Computed values

r2SCAN meta-GGA run on InPt3Mg2 [Cmmm], neutral magnesium-site vacancy finished: change of the net moment by a vacancy = 0.00 μB
r2SCAN meta-GGA run on InZr2N [R-3m], neutral nitrogen-site vacancy finished: change of the net moment by a vacancy = 0.00 μB
r2SCAN meta-GGA run on CaSc2O4 [Pnma], neutral O vacancy finished: change of the net moment by a vacancy = 0.00 μB
r2SCAN meta-GGA run on Pt3Rh7 [C2/m], neutral platinum-site vacancy finished: change of the net moment by a vacancy = 0.00 μB
r2SCAN meta-GGA run on Pd2Cu3 [P4/mmm], neutral Pd vacancy finished: change of the net moment by a vacancy = 0.00 μB
r2SCAN+U run on VCa2O3 [P-3m1], neutral oxygen-site vacancy finished: change of the net moment by a vacancy = 0.00 μB
r2SCAN+U run on monoclinic FeAsO4, neutral oxygen-site vacancy finished: change of the net moment by a vacancy = 0.00 μB
r2SCAN meta-GGA run on AlGaCu2Se4 [I-4], neutral copper-site vacancy finished: change of the net moment by a vacancy = 0.00 μB
r2SCAN meta-GGA run on post-perovskite IrCaO3, neutral oxygen-site vacancy finished: change of the net moment by a vacancy = 0.43 μB
r2SCAN+rVV10 run on chalcopyrite CdGeP2 [I-42d], neutral Cd vacancy (remark: unsure) finished: change of the net moment by a vacancy = 0.00 μB
r2SCAN+rVV10 run on chalcopyrite GaAgSe2, neutral gallium-site vacancy finished: change of the net moment by a vacancy = 0.00 μB
r2SCAN meta-GGA run on AlTa3C2 [P63/mmc], neutral carbon-site vacancy finished: change of the net moment by a vacancy = 0.00 μB
r2SCAN meta-GGA run on antiperovskite Ca3BiN [Pm-3m], neutral N vacancy finished: change of the net moment by a vacancy = 0.00 μB
r2SCAN meta-GGA run on Ta2NbC3 [P-3m1], neutral C vacancy finished: change of the net moment by a vacancy = 0.00 μB
r2SCAN meta-GGA run on Ca2Rh3Ga9 [C2/c], neutral Ga vacancy finished: change of the net moment by a vacancy = 0.00 μB
r2SCAN meta-GGA run on IrBiS [P213], neutral iridium-site vacancy finished: change of the net moment by a vacancy = 0.00 μB
r2SCAN meta-GGA run on Ir4Cu3CaO12 [Im-3], neutral oxygen-site vacancy finished: change of the net moment by a vacancy = -0.01 μB
HSE06 hybrid DFT run on Be2CdSe3 [Fdd2], neutral selenium-site vacancy finished: change of the net moment by a vacancy = 0.00 μB
r2SCAN meta-GGA run on Ta2Nb5Co6 [R-3m], neutral Nb vacancy finished: change of the net moment by a vacancy = 0.34 μB
r2SCAN meta-GGA run on ZnCdSe2 [P-4m2], neutral selenium-site vacancy finished: change of the net moment by a vacancy = 0.00 μB
r2SCAN+rVV10 run on Pb3SrS4 [Pm-3m], neutral sulfur-site vacancy finished: change of the net moment by a vacancy = 0.00 μB
r2SCAN+rVV10 run on Nb4CuSe8 [P63/mmc], neutral selenium-site vacancy finished: change of the net moment by a vacancy = 0.00 μB
r2SCAN meta-GGA run on W2LaRbO8 [C2/m], neutral tungsten-site vacancy finished: change of the net moment by a vacancy = 0.00 μB
r2SCAN+rVV10 run on SnCdCu2Te2Se2 [Fmm2], neutral cadmium-site vacancy finished: change of the net moment by a vacancy = 0.00 μB
r2SCAN meta-GGA run on AlAs, neutral aluminum-site vacancy finished: change of the net moment by a vacancy = 2.97 μB
r2SCAN meta-GGA run on GaCu2GePS3 [Cm], neutral copper-site vacancy finished: change of the net moment by a vacancy = 0.00 μB
HSE06 hybrid DFT run on Ag3AsO4 [P-43n], neutral O vacancy finished: change of the net moment by a vacancy = 0.00 μB
r2SCAN meta-GGA run on BiCeSrKO6 [P-1], neutral bismuth-site vacancy finished: change of the net moment by a vacancy = 1 μB
r2SCAN meta-GGA run on TaMnIr2 [I4/mmm], neutral Ir vacancy finished: change of the net moment by a vacancy = 0.00 μB
r2SCAN meta-GGA run on ZrYN2 [R-3m], neutral nitrogen-site vacancy finished: change of the net moment by a vacancy = 0.00 μB
r2SCAN meta-GGA run on CdCuAgSiS4 [Pc], neutral copper-site vacancy finished: change of the net moment by a vacancy = 0.00 μB
DFT (PBEsol) run on Ba3LaIr2O9 [P63/mmc], neutral O vacancy finished: change of the net moment by a vacancy = 0.00 μB